Simulation summary

formula & space group & system & functional & result \\
\hline
SnSi5C6 & P3m1 & - & DFT (PBE) & unit-cell edge length a 3.183 angstrom; lattice parameter c 15.67 angstrom \\
ordered Hf0.5Ti0.5Si2(110) & F222 & film thickness 4.3 Å & DFT (PBE) & density of states within about 0.2 eV of the Fermi energy 0.484 states/eV per atom \\
magnesium telluride & - & (10-10) slab, ~12 Å thick & HSE06@PBE & computed band gap Eg 3.19 eV \\
Al2GaLi3O6(100) & C2/m & film thickness 4.3 Å & DFT-LDA & ionization potential 4.88 eV \\